Calculated properties

When trigonal Na₂Al₄O₇ [P3̄1m] (gap: G0W0) is calculated with the Bethe-Salpeter equation (on r2SCAN's bands), the binding energy of the lowest singlet exciton by the Bethe-Salpeter equation is 0.664 eV, the height of the first bright exciton above the lowest singlet is 0.000 meV, the separation of the lowest singlet from the first that isn't dark is 0.000 meV, the total oscillator strength of the first bright exciton is 0.44 per nm³ and the best-polarised oscillator strength of the first bright exciton is 0.7 per nm³.
We ran the Bethe-Salpeter equation (on r2SCAN's bands) on triclinic ClO₂ [P1̄] and found that its binding energy of the lowest singlet exciton by the Bethe-Salpeter equation is 0.440 eV, its height of the first bright exciton above the lowest singlet is 0.000 meV, its total oscillator strength of the first bright exciton is 3.65 per nm³, its best-polarised oscillator strength of the first bright exciton is 10.9 per nm³ and its height of the lowest singlet exciton above the lowest triplet is 1669.5 meV.
When orthorhombic InOBr [Pmmn] is calculated with the Bethe-Salpeter equation (on r2SCAN's bands), the binding energy of the lowest singlet exciton by the Bethe-Salpeter equation is 0.307 eV and the separation of the lowest singlet from the first that isn't dark is 0.000 meV.
We ran the Bethe-Salpeter equation (on r2SCAN's bands) on monoclinic In₂Si₂O₇ [C2/m] (gap: G0W0) and found that its binding energy of the lowest singlet exciton by the Bethe-Salpeter equation is 0.487 eV, its height of the first bright exciton above the lowest singlet is 0.000 meV, its separation of the lowest singlet from the first that isn't dark is 0.000 meV, its total oscillator strength of the first bright exciton is 0.34 per nm³ and its best-polarised oscillator strength of the first bright exciton is 1.0 per nm³.
When K2InNbS4 [I-42m] is calculated with the Bethe-Salpeter equation (on r2SCAN's bands), the binding energy of the lowest singlet exciton by the Bethe-Salpeter equation is 0.603 eV, the height of the first bright exciton above the lowest singlet is 118 meV, the total oscillator strength of the first bright exciton is 2.11 per nm³, the best-polarised oscillator strength of the first bright exciton is 6.3 per nm³ and the height of the lowest singlet exciton above the lowest triplet is 42.0 meV.
We ran the Bethe-Salpeter equation (on r2SCAN's bands) on AgScP2S6 [P-31c] and found that its binding energy of the lowest singlet exciton by the Bethe-Salpeter equation is 0.399 eV, its height of the first bright exciton above the lowest singlet is 142 meV, its separation of the lowest singlet from the first that isn't dark is 1 meV and its height of the lowest singlet exciton above the lowest triplet is 98.9 meV.
When BaTiGe3O9 [P-6c2] (gap: G0W0) is calculated with the Bethe-Salpeter equation (on r2SCAN's bands), the binding energy of the lowest singlet exciton by the Bethe-Salpeter equation is 1.500 eV, the height of the first bright exciton above the lowest singlet is 50 meV, the separation of the lowest singlet from the first that isn't dark is 50 meV, the total oscillator strength of the first bright exciton is 0.40 per nm³, the best-polarised oscillator strength of the first bright exciton is 1.2 per nm³ and the height of the lowest singlet exciton above the lowest triplet is 225.9 meV.
When tetragonal KLiS [P4/nmm] (gap: G0W0) is calculated with the Bethe-Salpeter equation (on r2SCAN's bands), the binding energy of the lowest singlet exciton by the Bethe-Salpeter equation is 0.441 eV, the height of the first bright exciton above the lowest singlet is 0.000 meV, the separation of the lowest singlet from the first that isn't dark is 0.000 meV, the total oscillator strength of the first bright exciton is 3.12 per nm³, the best-polarised oscillator strength of the first bright exciton is 4.7 per nm³ and the height of the lowest singlet exciton above the lowest triplet is 63.0 meV.
When cubic KBa₄B₃N₆ [Im3̄m] (gap: G0W0) is calculated with the Bethe-Salpeter equation (on r2SCAN's bands), the binding energy of the lowest singlet exciton by the Bethe-Salpeter equation is 0.535 eV, the separation of the first bright exciton from the lowest singlet is 107 meV, the total oscillator strength of the first bright exciton is 2.16 per nm³ and the best-polarised oscillator strength of the first bright exciton is 2.2 per nm³.
When monoclinic K₂AgVO₅ [P2₁/m] is calculated with the Bethe-Salpeter equation (on r2SCAN's bands), the binding energy of the lowest singlet exciton by the Bethe-Salpeter equation is 1.692 eV, the height of the first bright exciton above the lowest singlet is 1085 meV, the separation of the lowest singlet from the first that isn't dark is 592 meV, the total oscillator strength of the first bright exciton is 1.39 per nm³, the best-polarised oscillator strength of the first bright exciton is 4.2 per nm³ and the height of the lowest singlet exciton above the lowest triplet is 330.6 meV.
We ran the Bethe-Salpeter equation (on r2SCAN's bands) on Si3P2S7 [C2] and found that its binding energy of the lowest singlet exciton by the Bethe-Salpeter equation is 0.775 eV and its height of the lowest singlet exciton above the lowest triplet is 371.5 meV.
We ran the Bethe-Salpeter equation (on r2SCAN's bands) on tetragonal Li₄ZnO₃ [I4̄m2] and found that its binding energy of the lowest singlet exciton by the Bethe-Salpeter equation is 0.830 eV, its height of the first bright exciton above the lowest singlet is 0.000 meV, its total oscillator strength of the first bright exciton is 3.39 per nm³ and its height of the lowest singlet exciton above the lowest triplet is 190.5 meV.
When KNaHF [R3m] is calculated with the Bethe-Salpeter equation (on r2SCAN's bands), the binding energy of the lowest singlet exciton by the Bethe-Salpeter equation is 2.057 eV, the height of the first bright exciton above the lowest singlet is 0.000 meV, the separation of the lowest singlet from the first that isn't dark is 0.000 meV, the total oscillator strength of the first bright exciton is 8.68 per nm³, the best-polarised oscillator strength of the first bright exciton is 13.0 per nm³ and the height of the lowest singlet exciton above the lowest triplet is 545.4 meV.
When tetragonal Tl₂ReNCl₄ [P4mm] is calculated with the Bethe-Salpeter equation (on r2SCAN's bands), the binding energy of the lowest singlet exciton by the Bethe-Salpeter equation is 1.144 eV and the height of the lowest singlet exciton above the lowest triplet is 401.7 meV.
We ran the Bethe-Salpeter equation (on r2SCAN's bands) on orthorhombic K₂GeO₂ [P2₁2₁2₁] and found that its binding energy of the lowest singlet exciton by the Bethe-Salpeter equation is 0.699 eV, its height of the first bright exciton above the lowest singlet is 0.000 meV, its total oscillator strength of the first bright exciton is 1.25 per nm³, its best-polarised oscillator strength of the first bright exciton is 3.8 per nm³ and its height of the lowest singlet exciton above the lowest triplet is 502.1 meV.
We ran the Bethe-Salpeter equation (on r2SCAN's bands) on rhombohedral Ca₂CdWO₆ [R3] (gap: G0W0) and found that its binding energy of the lowest singlet exciton by the Bethe-Salpeter equation is 1.130 eV, its height of the first bright exciton above the lowest singlet is 261 meV, its separation of the lowest singlet from the first that isn't dark is 0.000 meV, its total oscillator strength of the first bright exciton is 0.88 per nm³, its best-polarised oscillator strength of the first bright exciton is 1.3 per nm³ and its height of the lowest singlet exciton above the lowest triplet is 348.6 meV.